DFT results

CoTi3V2(PO4)6 in P1 by r2SCAN+U → G-modulus 63.9 GPa, Young's modulus E 166 GPa, Poisson's ratio 0.30, density 3.31 g/cm³, B 134 GPa, Ranganathan–Ostoja-Starzewski anisotropy index 0.05
La2Cu2AsO2Se in P4mm by r2SCAN meta-GGA → optical reflectivity R at 450 nm 24 %, optical reflectivity R at 550 nm 22 %, optical reflectivity R at 633 nm 18 %, optical reflectivity R at 650 nm 17 %
Pb2BrCl3 in P3m1 by HSE06 hybrid DFT → theoretical minimum vertical gap between the valence and conduction bands 3.70 eV, theoretical E$_{gap}$ with SO coupling 3.05 eV, theoretical min. direct gap (incl. SOC) 3.16 eV
Ca$_2$MnIr$_4$Ge$_3$ in P$\bar{4}$m2, tetragonal by r2SCAN meta-GGA → Ca 3d partial density of states at the Fermi level per eV per Ca atom 0.21, Mn 3d partial density of states at the Fermi level per eV per Mn atom 0.24, Ir 5d partial density of states at the Fermi level per eV per Ir atom 0.31, Ge 4s partial density of states at the Fermi level per eV per Ge atom 0.053, Ge 4p partial density of states at the Fermi level per eV per Ge atom 0.25
C6H8N2O in P21/c by r2SCAN+rVV10 → conduction-band density-of-states effective mass 6.9 m₀, 300 K effective density of conduction-band states N$_C$ 4.5e+20 per cm³, energy offset of the second conduction band from the first 0.00 eV, hole mass 5.1 m₀, density of states effective mass of holes 7.7 m₀, valence-band effective DOS at 300 K 5.3e+20 per cm³
C2H3BF4LiN in P21/c by r2SCAN+rVV10 → bulk modulus 13 GPa
Y2PtAg in P21/m by r2SCAN meta-GGA → bulk modulus 88 GPa
triclinic (NH$_4$)$_2$Mo$_4$O$_{13}$ by r2SCAN+rVV10 shifted to the HSE06 gap → refractive index n at 16° from [010] (λ = 589 nm) 2.07, principal refractive index at 589 nm (9° from a) 2.10, refractive index approximately perpendicular to (001) at a wavelength of 589 nm 2.12
Ni$_2$Pt$_3$Cu$_3$ in Immm, orthorhombic by r2SCAN meta-GGA → largest on-site spin moment (sphere-integrated) 0.85 μB
Zn2AlSb(OH)12 in P-3 by r2SCAN+rVV10 → V/N 8.7 Å³ per atom
La$_6$CO$_2$N$_3$ in C2/m, monoclinic by r2SCAN meta-GGA → formation energy from the elements -1.86 eV atom⁻¹
Ta$_2$Co$_{12}$P$_7$ in P$\bar{6}$, hexagonal by r2SCAN meta-GGA → average QTAIM charge of Ta 1.57 e, average QTAIM charge of Co 0.13 e, average QTAIM charge of P -0.66 e